First-principles data

* tetragonal SrB2S4 (No. 87): PBEsol formation energy -0.95 eV per atom
* monoclinic LiTaI6 (No. 12): LDA (remark: doubtful: it includes the strain energy of another functional's geometry) formation energy -1.06 eV per atom
* orthorhombic In2Ga2PAsSb2 (No. 38): r2SCAN formation energy -0.27 eV per atom
* rhombohedral Ta2BSe2 (No. 166): LAK (remark: doubtful: it includes the strain energy of another functional's geometry) formation energy -0.83 eV per atom
* orthorhombic GaAl4As4Sb (No. 44): SCAN (remark: doubtful: it includes the strain energy of another functional's geometry) formation energy -0.47 eV per atom
* cubic Ir7In (No. 225): SG4 formation energy 0.04 eV per atom
* HfTa3Nb2Ru6 (P4mm): optB88-vdW (remark: doubtful: it includes the strain energy of another functional's geometry) formation energy -0.34 eV per atom
* monoclinic MgPb2SnS4 (No. 12): r2SCAN formation energy -0.83 eV per atom
* UPt4Cd (F-43m): HSE06 (remark: not the ground state; doubtful: it includes the strain energy of another functional's geometry) formation energy -0.81 eV per atom
* tetragonal Cd4S2SeTe (No. 121): PBEsol formation energy -0.53 eV per atom
* orthorhombic Hf2NbTl (No. 63): r2SCAN formation energy -0.01 eV per atom
* tetragonal TaPt2Ni (No. 139): r2SCAN formation energy -0.69 eV per atom